Simulation summary

SiC (carborundum) (space group P63mc), Si-site Al at the Si-core Frank partial dislocation of vacancy character, 4H polytype, b = 1/4[0001], line direction ⟨11-20⟩, fault plane (0001), lowest-energy core found, one defect every 12.3 Å along the line
functional: r2SCAN
distance from Al to its nearest atom (at the core, charge 0): 1.96 Å
Löwdin charge of Al (at the core, charge 0): 0.85 e
distance of its best site from the core's centre (charge 0): 2.4 Å
excess Voronoi volume of its best site in the clean core (charge 0): 13.7 %